Simulation summary

We ran DFT (r2SCAN) on LaAg3Ga3 [P21/m] and found that its mean Bader charge (La) is 1.52 e, its mean Bader charge (Ag) is -0.38 e and its mean Bader charge (Ga) is -0.13 e.
We ran r2SCAN+U on CoF3 [I4/mcm] and found that its mean Bader charge (Co) is 2.05 e and its mean Bader charge (F) is -0.68 e.
We ran DFT (r2SCAN) on TaMn2Co3 [Cmmm] and found that its mean Bader charge (Ta) is 1.09 e, its mean Bader charge (Mn) is 0.46 e and its mean Bader charge (Co) is -0.67 e.
We ran DFT (r2SCAN) on Hf2MnCo [Fm-3m] and found that its mean Bader charge (Hf) is 1.24 e, its mean Bader charge (Mn) is -1.15 e and its mean Bader charge (Co) is -1.32 e.
When ZrNiPdGa [F-43m] is calculated with DFT (r2SCAN), the mean Bader charge (Zr) is 1.65 e, the mean Bader charge (Ni) is -0.64 e, the mean Bader charge (Pd) is -1.04 e and the mean Bader charge (Ga) is 0.03 e.
We ran r2SCAN+rVV10 on Sr3Pu2HfAs6 [C2/m] and found that its mean Bader charge (Sr) is 1.41 e, its mean Bader charge (Pu) is 1.60 e, its mean Bader charge (Hf) is 1.89 e and its mean Bader charge (As) is -1.55 e.
When Sb4Se3S3 [Pmc21] is calculated with r2SCAN+rVV10, the mean Bader charge (Sb) is 1.14 e, the mean Bader charge (Se) is -0.68 e and the mean Bader charge (S) is -0.84 e.
We ran DFT (r2SCAN) on Li4Rh2TlIn [P-4m2] and found that its mean Bader charge (Li) is 0.85 e, its mean Bader charge (Rh) is -1.29 e, its mean Bader charge (Tl) is -0.59 e and its mean Bader charge (In) is -0.23 e.
When MnRh4Zn5 [C2/m] is calculated with DFT (r2SCAN), the mean Bader charge (Mn) is 0.78 e, the mean Bader charge (Rh) is -0.62 e and the mean Bader charge (Zn) is 0.34 e.
We ran DFT (r2SCAN) on SrZn2Al3 [P6/mmm] and found that its mean Bader charge (Sr) is 1.32 e, its mean Bader charge (Zn) is -1.02 e and its mean Bader charge (Al) is 0.24 e.
We ran DFT (r2SCAN) on CaZn4 [I4/mmm] and found that its mean Bader charge (Ca) is 1.40 e and its mean Bader charge (Zn) is -0.35 e.
We ran DFT (r2SCAN) on Ti3Mn2Fe [P4/mmm] and found that its mean Bader charge (Ti) is 1.14 e, its mean Bader charge (Mn) is -1.07 e and its mean Bader charge (Fe) is -1.28 e.
We ran r2SCAN+rVV10 on Sr2ScAg3Sb4 [P-4m2] and found that its mean Bader charge (Sr) is 1.44 e, its mean Bader charge (Sc) is 1.45 e, its mean Bader charge (Ag) is -0.34 e and its mean Bader charge (Sb) is -0.82 e.
We ran r2SCAN+rVV10 on C32H36N2O4S2 [P-1] and found that its mean Bader charge (C) is 0.18 e, its mean Bader charge (H) is 0.03 e, its mean Bader charge (O) is -1.19 e, its mean Bader charge (N) is -1.26 e and its mean Bader charge (S) is 0.28 e.
When AuZn2Sn4 [R-3m] is calculated with DFT (r2SCAN), the mean Bader charge (Au) is -0.97 e, the mean Bader charge (Zn) is 0.13 e and the mean Bader charge (Sn) is 0.18 e.
When Sc2Ir3In [P-3m1] is calculated with DFT (r2SCAN), the mean Bader charge (Sc) is 1.64 e, the mean Bader charge (Ir) is -1.34 e and the mean Bader charge (In) is 0.73 e.